DFT results

Calculations on LaBiAl2O6 in R32 with r²SCAN yield a hole mass (harmonic mean over directions) of 1.859 m_e.
With PBEsol, we obtain for Li5BiO in F-43m (at 2 GPa) a hole mass (harmonic mean over directions) of 0.136 m_e.
With r²SCAN, we obtain for TiSiC2 in R3m ((0001)-plane biaxial strain: +2%) a hole mass (harmonic mean over directions) of 1.344 m_e, an energy relative to the unstrained cell of 11.65 meV/atom and a mean in-plane stress, positive in tension of 7.688 GPa.
With PBEsol, we obtain for a free-standing 2D crystal of Hf2SnS3Se3 (+1.5% in-plane biaxial strain) a hole mass (harmonic mean over directions) of 0.237 m_e.
Calculations on Ba2ZrPbO6 in P4/mmm (uniaxially strained by -3% along [001]) with GLLB-SC (remark: doubtful) yield a hole mass (harmonic mean over directions) of 0.628 m_e.
Calculations on Ga7AlP3As5 in Pm (-1% biaxial strain in the (001) plane) with PBEsol yield a hole mass (harmonic mean over directions) of 0.155 m_e, an energy relative to the unstrained cell of 2.556 meV/atom and a mean in-plane stress, positive in tension of -1.795 GPa.
Calculations on GeSi3O8 in C2 (uniaxially strained by -1.6% along [100]) with PBEsol yield a hole mass (harmonic mean over directions) of 2.422 m_e.
With optB88-vdW, we obtain for hexagonal Ge2Sb2Te5 (uniaxially strained by +1% along [11-20]) a hole mass (harmonic mean over directions) of 0.085 m_e, an energy relative to the unstrained cell of 0.520 meV/atom and a uniaxial stress, positive in tension of 0.539 GPa.
With LDA, we obtain for Sc2InAl3Cd3O12 in Cm (at the lattice parameters of Sc2InAl3Mg3O12) (remark: doubtful) a hole mass (harmonic mean over directions) of 2.672 m_e.
Calculations on PbTiBr6 in R3 with LDA yield a hole mass (harmonic mean over directions) of 1.283 m_e.
With GLLB-SC, we obtain for CaSnCl4 in P4/nmm (pressure: 3 GPa) a hole mass (harmonic mean over directions) of 1.629 m_e.
Calculations on W2S3Se in Cm with PBE+D3(BJ) yield a hole mass (harmonic mean over directions) of 0.670 m_e.